Computed values

## monoclinic barium tin oxide Ba2Sn3O8 [No. 12]
DD-r2SCANH with spin-orbit coupling results
calculated band gap: 5.20 eV

## monoclinic silver cadmium indium sulfide AgCd2InS4 [No. 8]
G0W0 with spin-orbit coupling results
calculated band gap: 1.28 eV

## TlGa32Al15O72 [P3]
DFT-HSE06 results
calculated band gap: 4.88 eV

## Hg2GeSiP4 [I-4]
r2SCAN+rVV10 results
calculated band gap: 1.05 eV